{"formula": "NaLiBe2N2", "sg": "I4/mcm", "xc": "r2SCAN+rVV10", "bulk modulus B0 [GPa]": 99}
{"formula": "TiVC2", "sg": "P6_3/mmc", "case": "no spin", "xc": "r2SCAN", "bulk modulus B0 [GPa]": 289}